Calculated properties

formula	space group	system	method	remark	result
KTlI2	R-3m, rhombohedral	-	HSE	-	lattice constant a 5.042 Å; lattice constant c 24.78 Å; density 4.542 g/cm³; mean distance to the nearest neighbour 3.568 Å
Ga2Te2S3	C2/m, monoclinic	-	HSE06+D3	doubtful	hole mass (harmonic mean over directions) 0.234 m_e
ordered SnS0.5Se0.5	R3m, rhombohedral	-	RPA@r2SCAN	doubtful: it includes the strain energy of another functional's geometry	energy of formation -0.4 eV/atom
orthorhombic MgSiN2	-	uniaxial strain ε = +0.8% along [001]	GGA-PBEsol	-	volume 11 Å³/atom
WAg2Ni2	C2/m	-	mBEEF	-	density of states within about 0.2 eV of the Fermi level 0.355 states/eV per atom
Cu4InGaAl2S8	Amm2	-2% uniaxial strain along [100]	GGA-PBEsol	-	hole mass (harmonic mean over directions) 0.416 m_e; energy relative to the unstrained cell 2.387 meV/atom; uniaxial stress, positive in tension -1.952 GPa
beta-WP2	-	strained +3.6% in shear between [100] and [001]	GGA-PBEsol	-	density of states within about 0.2 eV of the Fermi level 0.181 states/eV per atom; energy relative to the unstrained cell 9.593 meV/atom; shear stress 5.839 GPa
Cd3SnTe4	Pm-3m	+2.25% shear strain between [110] and [001]	r2SCAN-L	-	density of states within about 0.2 eV of the Fermi level 0.185 states/eV per atom; energy relative to the unstrained cell 0.878 meV/atom; shear stress 0.439 GPa